Computed values

formula  symmetry  system  functional  remark  shortest oxygen-palladium distance [Å]  d(O–nearest ideal Pd site) [Å]
Pd  Fm-3m  interstitial O, most stable site, O next to 4 Pd  r²SCAN  run without spin, though r2SCAN would give the crystal moments  1.95  1.69